cesium chromium trichloride (space group Pm-3m) was studied in PBE, where its net spin moment equals 0.80 μB/atom.
Within HSE06, LiEuF3 (space group P6_3/m) is found to have a largest atomic magnetic moment of 6.80 μ_B, a saturation magnetization of 1.39 T and a ferromagnetic stabilization energy relative to the lowest competing magnetic order of 0.0 meV per magnetic atom.
Within r2SCAN, Cs2AsF5 (space group Cmcm) is found to have a ΔHf of -2.69 eV/atom.
Within r2SCAN+D4, Ag2BiTeI3 (space group Amm2) is found to have a crystal density of 6.35 g/cc.
Within r2SCAN+rVV10, bismuth orthoborate (space group Cc) is found to have a ΔHf of -2.03 eV/atom.
Within PBE, Sc2B3C7 (space group Pm) is found to have a net spin moment of 0.00 μB/atom.
Within HSE06, Ba2CdPb (space group Fm-3m) is found to have a calculated bandgap energy of 0.00 eV.
KCu4As2 (space group R-3m) was studied in r2SCAN, where its net spin moment equals 0.00 μB/atom.
Within r2SCAN, CaNiMn2O5 (space group P2_1/m) is found to have a largest atomic magnetic moment of 3.15 μ_B, a saturation magnetization of 0.00 T and a ferromagnetic stabilization energy relative to the lowest competing magnetic order of -39 meV per magnetic atom.
Within PBE, MgNiAl2 (space group Cmcm) is found to have a ΔHf of -0.37 eV/atom.
Cs3NiO2(O2)2 (space group C2/c) was studied in r2SCAN+U (remark: the magnetic order is undecided), where its largest atomic magnetic moment equals 0.78 μ_B, its saturation magnetization equals 0.10 T and its ferromagnetic stabilization energy relative to the lowest competing magnetic order equals -7 meV per magnetic atom.
K2C3O7 (space group C2) was studied in r2SCAN, where its volume per atom equals 15.5 Å3/atom.
Within HSE06, PtAu2Cl4 (space group C2/m) is found to have a calculated minimum direct band gap of 3.32 eV.
Mn2FeCo3Si3 (space group Amm2) was studied in r2SCAN, where its ΔHf equals -0.38 eV/atom.
Be4SiN4 (space group I2_13) was studied in r2SCAN, where its volume per atom equals 7.5 Å3/atom.
Within PBEsol, K2PdTe2 (space group Immm) is found to have a crystal density of 4.60 g/cc.
Li4O(O2) (space group R-3m) was studied in r2SCAN, where its net spin moment equals 0.00 μB/atom.
Within r2SCAN+U fit to orders, CsNiF3 (space group R-3m) is found to have a magnon bandwidth W from a fit to the energies of magnetic configurations of 30 meV, a Curie-Weiss temperature from energy mapping of -56 K, a spin-wave velocity vsw from exchange constants fitted to different magnetic orders of 3.8 km/s and a Néel temperature in the mean-field approximation from a fit to the energies of magnetic configurations of 107 K. Experiment gives CsNiF3 (2H, P63/mmc) a Curie-Weiss temperature of 22 K (Curie-Weiss fit, 70-300 K).
calcium hexafluorosilicate (space group R-3) was studied in PBE0, where its calculated minimum direct band gap equals 10.51 eV, its crystal density equals 2.50 g/cc and its energy above the lowest-energy combination of other phases equals -68 meV atom⁻¹. As measured, CaSiF6 (phase not stated) has a density of 2.66 g/cm³ (291 K).
Mg2ZrI6 (space group P2_1/m) was studied in HSE06, where its calculated minimum direct band gap equals 0.66 eV.
Ba3HfSn2O9 (space group P-3m1) was studied in DD-r2SCANH with spin-orbit coupling, where its smallest vertical gap relative to the band gap Eg, both from DD-r2SCANH equals 0.22 eV.
Within PBEsol, NaCl-type neptunium monoselenide is found to have a f → unoccupied band transition energy within Hubbard-I of 1.7 eV.
Within r2SCAN, Ni6GaSi2 (space group P-62m) is found to have a net spin moment of 0.00 μB/atom.
Ca3Nd2Ir3O12 (space group P-62m) was studied in PBE (remark: 4f moments left out), where its net spin moment equals 0.03 μB/atom.
Within HSE06, Th3Pt3Sb4 (space group I-43d) is found to have a calculated bandgap energy of 1.34 eV.
manganese orthoborate (space group R-3) was studied in r2SCAN+U, where its crystal density equals 4.13 g/cc and its energy above the lowest-energy combination of other phases equals 11 meV atom⁻¹. Experimentally, Mn3(BO3)2 (jimboite, Pnnm) has a density of 3.98 g/cm³ (measured specific gravity).
Within r2SCAN, MgBeSi2N4 (space group Pc) is found to have a crystal density of 3.19 g/cc, an energy above the lowest-energy combination of other phases of 43 meV atom⁻¹ and an E_coh per atom of 5.59 eV/atom.
Within r2SCAN+rVV10, (H3O)UO2(PO4) (space group P21) is found to have a volume per atom of 12.5 Å3/atom.
Within G₀W₀@r2SCAN, B7Se3 (space group C2/m) (start: r²SCAN) is found to have a minimum over k of Ec(k) − Ev(k) in r2SCAN-based G0W0 of 2.73 eV and an offset of the smallest direct gap above the band gap in G0W0 starting from r2SCAN of 0.17 eV.
Within a learned potential, on a structure that the potential relaxed and DFT didn't, FeCo2Be (space group Fm-3m) is found to have a V_MLIP (MLIP-relaxed geometry, not DFT-relaxed) of 10.09 Å3/atom, an E_f (MLIP energy and geometry, not DFT-relaxed) of -0.152 eV/atom and a ML-potential decomposition energy (negative if stable, structure relaxed by the potential and not by DFT) of 41 meV atom⁻¹.
Within r2SCAN, Th2CdAl3 (space group P6/mmm) is found to have a net spin moment of 0.00 μB/atom.
Within r2SCAN+rVV10, BaSiOS2 (space group Ama2) is found to have a calculated minimum direct band gap of 4.06 eV.